{"compound": "the reaction MoOCl4* → MoCl4* + O* on Mo(110) precovered with 23.2 B per nm²", "system": "1.12 nm² cell", "method": "rev-vdW-DF2", "remark": "this method missed its lab check on clean surfaces' barriers; an earlier saddle may be higher", "energy of the transition state relative to the gas-phase reactant [eV]": -0.99}
{"compound": "the reaction H2* → 2 H* on Si-terminated tetragonal MoSi2(112) precovered with 14.5 O per nm²", "system": "1.24 nm² cell", "method": "r2SCAN+rVV10//rev-vdW-DF2", "remark": "the same calculation in rev-vdW-DF2 missed its lab check on clean surfaces' barriers; the layer has a lower arrangement that the search missed; the surface itself rearranges; may include a further rebuilding of the surface", "energy of the transition state relative to the gas-phase reactant [eV]": 1.09}
{"compound": "dissociation of adsorbed AlH₂I into adsorbed AlHI and an adsorbed H atom on Al-terminated γ-TiAl(110)", "method": "rev-vdW-DF2", "remark": "this method missed its lab check", "energy of the transition state relative to the gas-phase reactant [eV]": -2.12}
{"compound": "C₂H₆* dissociation to 2 CH₃* on Rh(111)", "method": "RPBE//rev-vdW-DF2", "energy of the transition state relative to the gas-phase reactant [eV]": 2.57}
{"compound": "reaction Ru(EtCp)(dmpd)* → Ru(cyclo[C(CHCH3)CHCHCHCH])(dmpd)* + H* on Ru(0001) precovered with 1.3 dmpd per nm²", "system": "1.59 nm² cell, dmpd: 2,4-dimethylpentadienyl", "method": "rev-vdW-DF2", "remark": "this method missed its lab check on clean surfaces' barriers; any barrier to entering the layer is left out", "energy of the transition state relative to the gas-phase reactant [eV]": -0.64}
{"compound": "the reaction AlH3(N(CH3)3)* → AlH3* + N(CH3)3* on Al-terminated θ-CuAl2(001) precovered with 21.9 Cu per nm²", "system": "1.46 nm² cell", "method": "rev-vdW-DF2", "remark": "this method missed its lab check on clean surfaces' barriers; the layer has a lower arrangement that the search missed; the barrier may be far too high, as the path may not begin at the reactant's lowest pose; the surface itself rearranges; counts from the reactant's rearranged layer; the top may be too high, as its layer is in a higher form than the reactant's; the layer is metastable", "energy of the transition state relative to the gas-phase reactant [eV]": -1.29, "energy of the transition state less that on the clean surface, both relative to the gas [eV]": -0.36}
{"compound": "SiFI₃* → SiI₃* + F* on the Si-terminated NbSi₂(101̄2) surface", "method": "RPBE//rev-vdW-DF2", "remark": "the path may rise further; only an estimate, as no saddle converged", "energy of the transition state relative to the gas-phase reactant [eV]": 0.76}
{"compound": "SiCl₃CH₃* → CH₃* + SiCl₃* on the Si-terminated C49-TiSi₂(021) surface (a < c < b)", "method": "RPBE//rev-vdW-DF2", "energy of the transition state relative to the gas-phase reactant [eV]": 2.35}
{"compound": "the reaction BHCl2* → BHCl* + Cl* on Cu(111)", "method": "RPBE//rev-vdW-DF2", "energy of the transition state relative to the gas-phase reactant [eV]": 0.53}
{"compound": "dissociation of Al(CH₃CH(CH₂)CH₃)2(acac)* into Al(CH₃CH(CH₂)CH₃)(acac)* and CH₃CH(CH₂)CH₃* on Al/Co-terminated CoAl(110)", "system": "acac: acetylacetonate", "method": "RPBE//rev-vdW-DF2", "remark": "the program warned about an electronic state; an earlier saddle may be higher", "energy of the transition state relative to the gas-phase reactant [eV]": 1.80}
{"compound": "the reaction Si2H6* → 2 SiH3* on Si-terminated PtSi(011) (axes b < a < c)", "method": "RPBE//rev-vdW-DF2", "energy of the transition state relative to the gas-phase reactant [eV]": 0.95}
{"compound": "the reaction Co(CO)3(NO)* → Co(CO)3* + NO* on Si-terminated CoSi2(111)", "method": "RPBE//rev-vdW-DF2", "remark": "the path may rise further; only an estimate, as no saddle converged", "energy of the transition state relative to the gas-phase reactant [eV]": 1.01}
{"compound": "elementary step SiH₃N(C(CH₃)(NCH₃))(CH₃)* → SiH₂N(C(CH₃)(NCH₃))(CH₃)* + H* on the (0001) surface of cobalt", "method": "optB88-vdW//rev-vdW-DF2", "remark": "the same calculation in rev-vdW-DF2 missed its lab check; it probably has a faster way to split; only an estimate, as no saddle converged; a reactant or product has no intact minimum", "energy of the transition state relative to the gas-phase reactant [eV]": -0.42}
{"compound": "reaction Ir(MeCp)(chd)* → Ir(cyclo[C(CH2)CHCHCHCH])(chd)* + H* on Ir(111) precovered with 1.2 (MeCp) per nm²", "system": "1.61 nm² cell, chd: 1,3-cyclohexadiene", "method": "RPBE//rev-vdW-DF2", "remark": "any barrier to entering the layer is left out", "energy of the transition state relative to the gas-phase reactant [eV]": 1.55}
{"compound": "the reaction CH3CH2CH2CH3* → CH3CH2CH2CH2* + H* on N/Ti-terminated TiN(100)", "method": "RPBE//rev-vdW-DF2", "energy of the transition state relative to the gas-phase reactant [eV]": 2.03}
{"compound": "SiCl₃I* → SiCl₃* + I* on the Si-terminated Mo₃Si(110) surface", "method": "rev-vdW-DF2", "remark": "this method missed its lab check; DFT didn't follow the whole path", "energy of the transition state relative to the gas-phase reactant [eV]": -0.63}
{"compound": "AlClI₂(ads) → AlI₂(ads) + Cl(ads) on NiAl(110) with mixed Al/Ni termination", "method": "rev-vdW-DF2", "remark": "this method missed its lab check", "energy of the transition state relative to the gas-phase reactant [eV]": -1.52}
{"compound": "reaction AlH2(Me-amd)* → AlH(Me-amd)* + H* on Al/Ir-terminated IrAl(110)", "system": "Me-amd: N,N'-dimethylacetamidinate", "method": "optB88-vdW//rev-vdW-DF2", "remark": "the same calculation in rev-vdW-DF2 missed its lab check", "energy of the transition state relative to the gas-phase reactant [eV]": -3.57}
{"compound": "reaction Al(C2H5)2(acac)* → Al(C2H5)(acac)* + C2H5* on Al/Sc-terminated Al3Sc(111)", "system": "acac: acetylacetonate", "method": "RPBE//rev-vdW-DF2", "energy of the transition state relative to the gas-phase reactant [eV]": 1.96}
{"compound": "reaction Ru(tmm)(CO)3* → Ru(CH2C(CH)CH2)(CO)3* + H* on Ru/Si-terminated CsCl-type RuSi(110)", "system": "tmm: trimethylenemethane", "method": "RPBE//rev-vdW-DF2", "remark": "the barrier may be too low, as DFT didn't follow the whole path", "energy of the transition state relative to the gas-phase reactant [eV]": 1.69}
{"compound": "the reaction CH3CH2CH3* → CH3CH2CH2* + H* on Ni/Si-terminated NiSi(010) (axes b < a < c)", "method": "RPBE//rev-vdW-DF2", "energy of the transition state relative to the gas-phase reactant [eV]": 1.72}